crystal, space group, method, result
monoclinic NiRh₂Pt₆, #12, r2SCAN + SOC, μ_orb of Ni (spins ∥ [−0.10 0 1]) 0.017 μB; μ_orb of Rh (spins ∥ [−0.10 0 1]) 0.037 μB; μ_orb of Ni (spins ∥ [1 0 0.42]) 0.003 μB; μ_orb of Rh (spins ∥ [1 0 0.42]) 0.015 μB
tetragonal ScZrCr₄, #119, r2SCAN + SOC, μ_orb of Cr (spins ∥ c) -0.019 μB; Cr orbital magnetic moment (spin quantization axis along a) -0.018 μB